Simulation summary

Task: estimate the r²SCAN+rVV10 result for a bilayer of MoSSe (S-Mo-Se from the bottom) on MoSe2 with its upper layer shifted 1/6 of the cell's long diagonal from AbA AcA stacking (sites lettered from the bottom, anions in capitals, strained to a common lattice, AbA BaB is at 1/3) (remark: not checked against measurements).
Answer: relative energy with respect to AbA BaB stacking 45.69 meV per unit cell, distance from the top atomic plane of the lower layer to the bottom atomic plane of the upper layer 3.507 angstrom and electrostatic potential jump from the vacuum below to the vacuum above 663.7 mV

Task: estimate the r²SCAN+rVV10 result for one H2 molecule in glassy AlN (at rest in the lowest-energy site of one cell, centered 2.36 Å from the nearest atom of the pristine glass, shortest contact H–N 2.20 Å) (remark: a learned potential made the glass; for the intact gas, which may also react with the glass).
Answer: harmonic vibrational frequency of the guest's highest mode with the glass atoms frozen 4200 cm-1, 2nd highest harmonic frequency of the guest (host atoms fixed) 780 cm-1, harmonic wavenumber ν̃ of the 3rd highest guest mode in a rigid glass matrix 710 cm-1, harmonic wavenumber ν̃ of the 4th highest guest mode in a rigid glass matrix 610 cm-1, harmonic wavenumber ν̃ of the 5th highest guest mode in a rigid glass matrix 480 cm-1 and harmonic wavenumber ν̃ of the 6th highest guest mode in a rigid glass matrix 340 cm-1

Q: What does HSE06 (partly with r²SCAN force constants) + T-matrix give for Zr on B's site in zinc-blende BP (F-43m) (charge +1, Zr relaxed off the site) (remark: not checked against measurements; from a small supercell, whose images affect the defect strongly)?
A: The resonant frequency of phonon–defect scattering is 4.1 THz.

Q: What does ωB97M-V without VV10//ωB97X-D3(BJ) give for gaseous Co(acac)3 (name: tris(acetylacetonato)cobalt)?
A: The molecular dipole moment is 0.02 D.